Compound, Space group, Case, Theory, Result
LiFe3AlSi3N8, #81, "double counting: fixed, bands: r2scan, kelvin: 600", r2SCAN+DMFT at 600 K with a fixed double counting, resistivity's change with a tenth of the assumed scattering rate 22 %; paramagnet's power factor at 600 K by DMFT 0.0 μW/(cm K²); paramagnet's electronic thermal conductivity at 600 K by DMFT 1.1 W/(m K)
La2FeN2, #139, "double counting: following, bands: r2scan, kelvin: 600", r2SCAN+DMFT at 600 K, resistivity's change with a tenth of the assumed scattering rate 41 %; paramagnet's power factor at 600 K by DMFT 0.5 μW/(cm K²); paramagnet's electronic thermal conductivity at 600 K by DMFT 10.0 W/(m K)
CoMoN2, #194, "double counting: following, bands: r2scan, kelvin: 600", r2SCAN+DMFT at 600 K, resistivity's change with a tenth of the assumed scattering rate 48 %
NiIrO4, #65, -, r2SCAN+DMFT at 600 K, resistivity's change with a tenth of the assumed scattering rate 62 %
vanadium(IV) oxide, #102, "u: 6.1, double counting: following, bands: r2scan, kelvin: 600", r2SCAN+DMFT at 600 K with U = 6.1 eV, resistivity's change with a tenth of the assumed scattering rate 49 %
Fe2Co3NiGaSi, #160, "double counting: fixed, bands: r2scan, kelvin: 600", r2SCAN+DMFT at 600 K with a fixed double counting, resistivity's change with a tenth of the assumed scattering rate 5 %; paramagnet's power factor at 600 K by DMFT 6.2 μW/(cm K²); paramagnet's electronic thermal conductivity at 600 K by DMFT 9.6 W/(m K)
Nd7Ru8O24, Pm, "double counting: fixed, bands: r2scan, kelvin: 600", r2SCAN+DMFT at 600 K with a fixed double counting, resistivity's change with a tenth of the assumed scattering rate 27 %; paramagnet's electronic thermal conductivity at 600 K by DMFT 3.4 W/(m K)
vanadium(II) oxide, #148, "double counting: following, bands: r2scan, kelvin: 600", r2SCAN+DMFT at 600 K, resistivity's change with a tenth of the assumed scattering rate 23 %; paramagnet's electronic thermal conductivity at 600 K by DMFT 3.8 W/(m K)